Simulation summary

Compound  Space group  Theory  m_e* [m₀]
PdBaTeO₆  P312  DFT (r2SCAN)  2.10
C₄H₁₀CaN₈O₆  P1̄  r²SCAN+rVV10  32.00
RaSeCl  Immm  r²SCAN+rVV10  0.40
monoclinic Cu₂SiS₃  -  DFT (r2SCAN)  0.74
Ag₈SiTe₆  Pmn2₁  r²SCAN+rVV10  0.29
GaK₅O₄  Pmmn  DFT (r2SCAN)  0.46
WBaN₃  P2  DFT (r2SCAN)  0.60
AgKRb₂Cl₄  Cmcm  r²SCAN+rVV10  0.54
Np₂TlBr₆  C2/m  r²SCAN+rVV10  7.70
ordered Ga₀.₅Al₀.₅PS₄  P222  r²SCAN+rVV10  2.60
C₄HClN₂S₂  P2₁/c  r²SCAN+rVV10  2.10
C₁₂H₁₁Br₂NO₂  P1̄  r²SCAN+rVV10  14.00
PdHgKCl₆  C2  r²SCAN+rVV10  15.00
SnAgYTe₃  Cmcm  r²SCAN+rVV10  0.34
ScZn₂BiO₆  R3  DFT (r2SCAN)  0.39
Fe₁₅O₁₆  C2/m  r²SCAN+U  9.90
Cu₃LaSr₂O₆  P4/mmm  DFT (r2SCAN)  0.95
Mo₂La₂O₉  P1  DFT (r2SCAN)  24.00
C₇H₁₆N₂O₉  P2₁2₁2  r²SCAN+rVV10  7.70
BiFe2Cl8  C2/m  r²SCAN+U+rVV10  6.70
NbCl₄F  P1̄  r²SCAN+rVV10  8.70
AuN₂Te  P1̄  r²SCAN+rVV10  0.76
MoTl₂Br₆  I4/m  r²SCAN+U+rVV10  0.99
Cr₂ScNa₃S₆  C2/m  DFT (r2SCAN)  4.90
ordered K₁.₅Na₀.₅ZnGe  Pm  DFT (r2SCAN)  0.60
Cr(NH3)2F3  C2/m  r²SCAN+U+rVV10  1.60
CeFeP₂O₈  P3̄  r²SCAN+U  12.00
PaCo₃O₆  P1̄  r²SCAN+U  2.40
BeN₂H₆Cl₂  P2₁/c  r²SCAN+rVV10  0.47
PtGeO₄  P2/m  DFT (r2SCAN)  0.68
RuBiBa₂O₆  P6₃/mmc  DFT (r2SCAN)  8.80
UY₂Rb₂S₆  C2/m  r²SCAN+rVV10  29.00